Within r2SCAN, the (10-13)[1-210] symmetric tilt grain boundary in hcp Zr is found to have a nearest-neighbour Zr–Zr spacing (minimum) of 2.96 angstrom.